With r2SCAN, we obtain for orthorhombic In3Au4Ag4 [Immm, orthorhombic] a ρλ along the worst axis of 14.3 ×10⁻¹⁶ Ω m². With r2SCAN, we obtain for tetragonal Fe8BaAs4 [I4/m, tetragonal] a main component Vzz of the EFG tensor at Ba of 7.21 ×10²¹ V/m², a η of the EFG at Ba of 0.47, a magnitude of the Ba quadrupole coupling constant of 41.1 MHz, a highest NQR transition frequency for Ba of 21.3 MHz, a main component Vzz of the EFG tensor at As of 4.85 ×10²¹ V/m² and a η of the EFG at As of 0.84. Calculations on monoclinic AuAg2Ge [C2/c, monoclinic] with r2SCAN yield a density of states at the Fermi energy of 0.30 per eV per atom. With r2SCAN, we obtain for tetragonal PtPd3La2Si4 [P-4m2, tetragonal] a hyperbolic window width of 0.00 eV and an interband ε2 averaged over 800–2500 nm of 31. Calculations on monoclinic Co2YCsBr8 [C2/m, monoclinic] with HSE06 yield a calculated electronic band gap of 3.76 eV. With r2SCAN, we obtain for Ag6TaF12 [R-3] a μ_Ag of 0.11 Bohr magnetons. Calculations on Mg3NiIr2 [Cmmm] with r2SCAN yield an electronic density of states N(EF) with SO coupling of 0.42 per eV per atom and a cohesive energy per atom with spin-orbit coupling (SOC) of 3.99 eV per atom. Calculations on triclinic C20H20MnN2O8 [P-1, triclinic] with r2SCAN+rVV10 yield a H–O nearest-neighbor distance of 0.98 Å, a H–C nearest-neighbor distance of 1.08 Å, a C–O nearest-neighbor distance of 1.24 Å, a N–C nearest-neighbor distance of 1.34 Å, a NN C–C separation of 1.38 Å and a Mn–O nearest-neighbor distance of 2.16 Å. With r2SCAN, we obtain for the Mössbauer signal from 119Sn nuclei in monoclinic Sn3V4Zr2C3 [C2/c, monoclinic] an average Mössbauer isomer shift (IS) referenced to CaSnO3 or SnO2 of 1.99 mm/s. With r2SCAN, we obtain for hexagonal GaNiMg2 [P6_3/mmc, hexagonal] a density of states at the Fermi energy of 0.30 per eV per atom. Calculations on the Mössbauer signal from 99Ru nuclei in tetragonal Ru5MnTi4 [P4/mmm, tetragonal] with r2SCAN yield a site-averaged isomer shift δIS (rel. to Ru metal) of -0.02 mm/s. With r2SCAN, we obtain for MgIrNbO6 [P42nm] a total magnetic moment per atom of 0.00 Bohr magnetons per atom. With r2SCAN, we obtain for tetragonal AlTi2Si2 [P4/mbm, tetragonal] a ρλ along the worst axis of 20.0 ×10⁻¹⁶ Ω m² and a degree of transport spin polarisation of 20 %. With r2SCAN, we obtain for Nb2OsB2 [P4/mnc] a R(450 nm) of 50 %, a R(550 nm) of 54 %, a R(633 nm) of 56 % and a R(650 nm) of 56 %. Calculations on orthorhombic Pt5Rh2Ni [Fmmm, orthorhombic] with r2SCAN yield a μ_Ni of 1.12 Bohr magnetons and a μ_Rh of 1.07 Bohr magnetons. With r2SCAN, we obtain for tetragonal NiCo2La5 [I4/mcm, tetragonal] a largest sphere-integrated spin magnetisation of 1.44 Bohr magnetons, an average spin splitting in the highest 1 eV of occupied states of 0.056 eV, an average spin splitting within 1 eV above the conduction band minimum of 0.045 eV, a maximum current spin polarization of 6 % and a total energy of the lowest non-AM ordering minus that of the lowest AM ordering of 16 meV per magnetic atom.